Simulation summary

Compound & Case & Method & Shortest C–Ti distance between the molecule and the surface (C in the molecule, Ti in the surface) [Å] & z(Ru, precursor) − z(top heavy atom, undisturbed layer) [Å] & Bader charge of the adsorbate [e] \\
\hline
clean TiN(100) surface & bis(ethylcyclopentadienyl)ruthenium adsorbed on a full inhibitor layer of dichlorodimethylsilane (bound by SiMe2Cl2 → SiC2H6Cl* + Cl*; 1.7 per nm²), less one molecule per cell,, supercell area of 1.78 nm² & r²SCAN+rVV10 & 2.89 & 1.6 & -0.02 \\